DFT results

Crystal & Space group & Theory & Result \\
\hline
NaLu(SeO$_4$)$_2$ & C2/m, No. 12 & r2SCAN meta-GGA & average Bader charge of Na 0.91 e; average Bader charge of Lu 2.32 e; average Bader charge of Se 3.02 e; average Bader charge of O -1.16 e \\
cesium ruthenate & Pnma, No. 62 & r2SCAN meta-GGA & average Bader charge of Cs 0.89 e; average Bader charge of Ru 2.04 e; average Bader charge of O -0.95 e \\
Ag$_2$HgSiSe$_2$S$_2$ & C2, No. 5 & r2SCAN meta-GGA & average Bader charge of Ag 0.40 e; average Bader charge of Hg 0.53 e; average Bader charge of Si 2.43 e; average Bader charge of Se -0.81 e; average Bader charge of S -1.07 e \\
La$_2$CoGaO$_6$ & R-3, No. 148 & r2SCAN+U & average Bader charge of La 2.15 e; average Bader charge of Co 1.52 e; average Bader charge of Ga 2.01 e; average Bader charge of O -1.31 e \\
C$_{10}$H$_{16}$N$_4$O$_9$Pb & P-1, No. 2 & r2SCAN+rVV10 & average Bader charge of N -0.71 e; average Bader charge of H 0.44 e; average Bader charge of Pb 1.53 e; average Bader charge of C 0.57 e; average Bader charge of O -1.26 e \\
Ca$_3$Ti$_5$O$_{12}$ & C2/c, No. 15 & r2SCAN+U & average Bader charge of Ca 1.62 e; average Bader charge of Ti 2.19 e; average Bader charge of O -1.32 e \\
C$_7$H$_5$MgNO$_5$ & P2$_1$/c, No. 14 & r2SCAN+rVV10 & average Bader charge of N -1.36 e; average Bader charge of H 0.31 e; average Bader charge of Mg 1.78 e; average Bader charge of C 0.66 e; average Bader charge of O -1.32 e \\
Rb$_2$Sn$_3$Cl$_8$ & C2/m, No. 12 & r2SCAN+rVV10 & average Bader charge of Rb 0.88 e; average Bader charge of Sn 1.32 e; average Bader charge of Cl -0.71 e \\
Eu$_3$Sb$_5$O$_{12}$ & I-43m, No. 217 & r2SCAN meta-GGA & average Bader charge of Eu 2.13 e; average Bader charge of Sb 1.90 e; average Bader charge of O -1.33 e \\
gamma-copper molybdate & - & r2SCAN meta-GGA & average Bader charge of Cu 1.30 e; average Bader charge of Mo 2.79 e; average Bader charge of O -1.02 e \\
Ba$_4$Sc$_3$O$_{10}$ & I4/mmm, No. 139 & r2SCAN meta-GGA & average Bader charge of Ba 1.57 e; average Bader charge of Sc 2.07 e; average Bader charge of O -1.25 e \\
CsZnVCl$_6$ & C2, No. 5 & r2SCAN+U+rVV10 & average Bader charge of Cs 0.90 e; average Bader charge of Zn 1.24 e; average Bader charge of V 1.79 e; average Bader charge of Cl -0.65 e \\
VCrCoGa & F-43m & r2SCAN meta-GGA & average Bader charge of V 0.80 e; average Bader charge of Cr 0.20 e; average Bader charge of Co -0.73 e; average Bader charge of Ga -0.27 e \\
Rb$_2$MnPdBr$_6$ & Fm-3m, No. 225 & r2SCAN+U+rVV10 & average Bader charge of Rb 0.87 e; average Bader charge of Mn 1.36 e; average Bader charge of Pd 0.65 e; average Bader charge of Br -0.63 e \\
Tl$_2$PbIn$_2$Br$_6$ & C2/m, No. 12 & r2SCAN+rVV10 & average Bader charge of Tl 0.67 e; average Bader charge of Pb 1.18 e; average Bader charge of In 0.73 e; average Bader charge of Br -0.66 e \\
Ta$_2$Pt$_9$In & P4/mmm, No. 123 & r2SCAN meta-GGA & average Bader charge of Ta 1.86 e; average Bader charge of Pt -0.53 e; average Bader charge of In 1.04 e \\
V2CoIr9 & P4/mmm & r2SCAN meta-GGA & average Bader charge of V 1.41 e; average Bader charge of Co 0.63 e; average Bader charge of Ir -0.38 e \\
C$_8$H$_{13}$ClN$_4$O$_3$ & C2, No. 5 & r2SCAN+rVV10 & average Bader charge of C 0.75 e; average Bader charge of H 0.29 e; average Bader charge of O -1.28 e; average Bader charge of N -1.30 e; average Bader charge of Cl -0.76 e \\
Sr$_2$CdBiAs & Cmc2$_1$, No. 36 & r2SCAN+rVV10 & average Bader charge of Sr 1.40 e; average Bader charge of Cd 0.13 e; average Bader charge of Bi -1.33 e; average Bader charge of As -1.60 e \\
Pr$_3$ReO$_8$ & P2$_1$/c, No. 14 & r2SCAN meta-GGA & average Bader charge of Pr 2.25 e; average Bader charge of Re 3.11 e; average Bader charge of O -1.23 e \\
Ca$_2$Rh$_2$In$_3$ & C2/m, No. 12 & r2SCAN meta-GGA & average Bader charge of Ca 1.36 e; average Bader charge of Rh -1.26 e; average Bader charge of In -0.07 e \\
FeSbS & Pbca & r2SCAN meta-GGA & average Bader charge of Fe 0.38 e; average Bader charge of Sb 0.37 e; average Bader charge of S -0.74 e \\
Cs$_3$Li$_2$PuBr$_9$ & P-3m1, No. 164 & r2SCAN+U & average Bader charge of Cs 0.87 e; average Bader charge of Li 0.91 e; average Bader charge of Pu 2.09 e; average Bader charge of Br -0.72 e \\
RbAs & P2$_1$2$_1$2$_1$, No. 19 & r2SCAN+rVV10 & average Bader charge of Rb 0.74 e; average Bader charge of As -0.74 e \\